r²SCAN predicts that Pt4AgZn8 [Pmm2] has an E_f of -0.38 eV per atom.
r2SCAN+rVV10 gives MgInTe2 [R-3m] an E_f of -0.66 eV per atom.
r²SCAN gives Ir2FeAl [Fm-3m] an E_f of -0.61 eV per atom.
r²SCAN predicts that La3Rh2Sn4 [C2/m] has an E_f of -0.86 eV per atom.